{"compound": "amorphous SiO2 with 4.1 OH per nm²", "system": "surface O atom (bonded to H and Si, and to Al of the adsorbate; donating an H bond to O; 1.5 Å below the adsorbate-free surface's top heavy atom) beside the adsorbed product of the step O-H* + O-AlMe(OiPr)* → (O)2Al(OiPr)* + CH4 (earlier: AlMe2(OiPr) monomer binds at O-H and loses Me as CH4), coverage 0.69 per nm²", "method": "r2SCAN on r2SCAN+rVV10 geometries", "remark": "one small patch, and a learned potential made the glass; the surface is metastable, as it has a lower form; the product may have lower forms", "Bader charge of O (ground state) [e]": -1.54, "Bader charge of O (with the core hole, counting its charge) [e]": -1.09}
{"compound": "m-HfO2", "system": "oxygen-site selenium, q = +2, 3-fold coordinated O site, host O–Hf bond lengths 2.04–2.14 Å", "method": "r2SCAN meta-GGA", "Bader charge of O (mean over 2 atoms 2.9 Å from the defect's centre) [e]": -1.33, "Bader charge of O (one atom 3.0 Å from the defect's centre) [e]": -1.35, "Bader charge of Hf (one atom 3.2 Å from the defect's centre) [e]": 2.61, "Bader charge of O (one atom 3.3 Å from the defect's centre) [e]": -1.35, "Bader charge of O (mean over 2 atoms 3.4 Å from the defect's centre) [e]": -1.29, "Bader charge of O (one atom 3.8 Å from the defect's centre) [e]": -1.34}